First-principles data

Q: What does r2SCAN+U give for VY3O6 (Ia-3) (remark: the magnetic order is undecided)?
A: The largest atomic moment is 1.62 μB, the magnetisation is 0.17 T and the lead of parallel spins over the best other order is 0.0 meV per magnetic atom.

Task: estimate the DFT-r2SCAN result for Bi2RhCa (P4/nmm) (remark: the magnetic order is undecided).
Answer: largest atomic moment 0.35 μB, magnetisation 0.04 T, size of the spin polarisation at Fermi level 10 % and lead of parallel spins over the best other order 0.0 meV per magnetic atom

Task: estimate the DFT-r2SCAN result for CoSc6Sb2 (P-62m).
Answer: largest atomic moment 1.10 μB, magnetisation 0.20 T, size of the spin polarisation at Fermi level 39 % and lead of parallel spins over the best other order 65 meV per magnetic atom

Task: estimate the DFT-r2SCAN result for ZrSc4Y (Amm2) (remark: the magnetic order is undecided).
Answer: largest atomic moment 0.29 μB, magnetisation 0.00 T, size of the spin polarisation at Fermi level 0.00 % and lead of parallel spins over the best other order -1 meV per magnetic atom

Q: What does r2SCAN+rVV10 give for Mn7Zr6 (C2/m) (remark: the magnetic order is undecided)?
A: The largest atomic moment is 3.29 μB, the magnetisation is 0.15 T and the size of the spin polarisation at Fermi level is 1 %.

Q: What does DFT-r2SCAN give for Co3Fe5 (Im-3m)?
A: The largest atomic moment is 2.96 μB, the magnetisation is 2.43 T, the size of the spin polarisation at Fermi level is 9 % and the lead of parallel spins over the best other order is 217 meV per magnetic atom.

Q: What does DFT-PBEsol give for Zr2Y2N3 (R-3m) (remark: the magnetic order is undecided)?
A: The largest atomic moment is 0.04 μB, the magnetisation is 0.04 T and the size of the spin polarisation at Fermi level is 21 %.

Q: What does DFT-r2SCAN give for Fe5Sn7 (I4mm)?
A: The largest atomic moment is 2.64 μB, the magnetisation is 0.00 T, the size of the spin polarisation at Fermi level is 0.00 % and the lead of parallel spins over the best other order is -10 meV per magnetic atom.

Q: What does DFT-r2SCAN give for Cr2Ag5F12 (P-1)?
A: The largest atomic moment is 2.19 μB, the magnetisation is 0.22 T, the size of the spin polarisation at Fermi level is 100 % and the lead of parallel spins over the best other order is 14 meV per magnetic atom.

Q: What does DFT-PBEsol give for Al4Co5Ge (P4/mmm) (remark: the magnetic order is undecided)?
A: The largest atomic moment is 0.54 μB, the magnetisation is 0.12 T, the size of the spin polarisation at Fermi level is 36 % and the lead of parallel spins over the best other order is 1 meV per magnetic atom.

Task: estimate the r2SCAN+U result for Mn2CaO4 (Fddd).
Answer: largest atomic moment 3.30 μB, magnetisation 0.00 T and lead of parallel spins over the best other order -52 meV per magnetic atom
Measurements on Mn2CaO4 (orthorhombic, Pbcm) find an ordered moment of 3.6 μB (for Mn, 4.2 K).

Task: estimate the r2SCAN+U result for CoNi4O8 (C2/m).
Answer: largest atomic moment 1.56 μB and size of the spin polarisation at Fermi level 100 %